Computed values

[PBEsol] hexagonal CaHg2 [P6/mmm, hexagonal]: B0 = 46 GPa
[PBEsol] wurtzite indium mononitride, +3% biaxial strain parallel to (0001): B0 = 113 GPa; vs experiment: InN (wurtzite, P63mc): bulk modulus 125.5 GPa (fitted with unusually high pressure derivative 12.7, angle-dispersive X-ray diffraction)
[PBE] rocksalt lithium bromide [Fm-3m, cubic]: B0 = 26 GPa; vs experiment: bulk modulus 23.8 GPa (rocksalt, 293 K)
[SevenNet-0 (machine-learned potential)] tetragonal HfZrTi2N4 [P4mm, tetragonal]: B0 = 300 GPa
[PET-OMAD-S (machine-learned potential)] HfPd2Ga [Fm-3m]: B0 = 158 GPa
[PET-OMAD-S (machine-learned potential)] half-Heusler TiPtSn: B0 = 143 GPa
[PBEsol] rhombohedral ordered Ga0.75Al0.25P [R3m, rhombohedral]: B0 = 86 GPa
[PET-OMAD-S (machine-learned potential)] cubic boron antimonide [F-43m, cubic]: B0 = 99 GPa
[PBEsol] face-centered cubic elemental rhodium: B0 = 297 GPa; vs experiment: bulk modulus 270.4 GPa (measurement temperature between 1 and 300 K)
[PBEsol] Co2ZrSi2 [I4/mmm]: B0 = 200 GPa
[PET-OMAD-S (machine-learned potential)] cubic La4PSe3 [Pm-3m, cubic]: B0 = 75 GPa
[PBEsol] tetragonal TaRhCo2 [P4/mmm, tetragonal]: B0 = 279 GPa